DFT results

formula	symmetry	theory	remark	energy of mixing from Pt3Ni5 and Pd3Ni5 in the Cmmm structure [meV/atom]
PdPt2Ni5	Cmmm	r²SCAN	doubtful: it includes the strain energy of another functional's geometry	-10.40